Crystal; System; Functional; Remark; Result
NH2- and NH-covered beta-phase Si3N4(0001) (6.0 and 6.0 per nm², respectively); "C atom (in C5H4F3O2, which has no bond to the surface; bonded to O and 2 C; one of 2 alike) of reacted trifluoroacetylacetone (enol) (split into C5H4F3O2 (with no bond to the surface) and H (on N)), coverage = 0.67/nm2"; r2SCAN+rVV10; other products may be lower; "bond length C-O 1.25 Å; shortest bond length C-C 1.42 Å; longest bond length C-C 1.51 Å; height above the adsorbate-free surface's top heavy atom 3.0 Å"
gas-phase adduct of GaF3 with Si2Cl6 preceding the silylation step that forms Ga(SiCl3)F2 and SiCl3F; multiplicity = 1; r2SCAN-D4//ωB97X-D3(BJ); not checked against measurements; enthalpy at 298 K relative to the separated reactants -53.0 kJ/mol